GeBi2S2Te2 [Pmm2] by DFT-PBEsol => volume 30 Å³/atom
tetragonal Al2Co2Ir2CuHf [P-4m2], biaxial ε∥ = +3%, (001) plane by DFT-r2SCAN => volume 14 Å³/atom
zincblende SiGe, -1% [001] uniaxial strain by OFR2 => volume 21 Å³/atom
wurtz-kesterite ZnAg2SiS4 by DFT-HSE06 => volume 21 Å³/atom